Simulation summary

MnNiS2O8 [P-3m1] | DFT (PBEsol) | largest local magnetic moment (spin contribution): 4.461 μB
MgHfCuZn [F4̄3m], neutral Mg vacancy (VMg), 32-site supercell | r2SCAN+SOC | N(E) within ~0.4 eV of EF: 0.362 states/eV per atom
B₄PAs₂Sb [Cm] | DFT (r2SCAN) (remark: doubtful) | CBM effective mass: 0.29 m_0
Fe₂Co₂Ni(100) surface [I4mm], 4.9-Å-thick slab | hybrid DFT (HSE06) (remark: doubtful: the run may have ended in a false, metastable or unconverged electronic or spin state) | total magnetic moment per atom: 2.24 Bohr magnetons per atom
Zr₄NiCu [P4/mcc], neutral Zr vacancy (VZr), 24-site supercell | r2SCAN+SOC | N(E) within ~0.4 eV of EF: 1.064 states/eV per atom
Cu₂HgSnTe₄ [I4̄2m], substitutional Mn on the Hg site (MnHg), 1 out of 4 | hybrid DFT (HSE06) (remark: doubtful: it includes the strain energy of another functional's geometry) | ΔE_sub: -0.83 eV
Ag₈Ga(100) surface [I4/mmm], 8.5-Å-thick slab | hybrid DFT (HSE06) | N(E) within ~0.2 eV of EF: 0.292 states/eV per atom
CaRhSn₂ [P2₁/m] | DFT (LDA) | N(E) within ~0.4 eV of EF: 0.416 states/eV per atom